freestanding (11$\bar{2}$0)-oriented α-Ga$_{2}$O$_{3}$ (corundum structure, R$\bar{3}$c) film 4 cation layers thick, clean slab, indexed to a 5.0 × 5.0 × 13.4 Å bulk cell by r2SCAN+rVV10 (remark: not checked against measurements) → energy of the crystal that it was cut from relative to the bulk β (C2/m) phase -1.3 meV per cation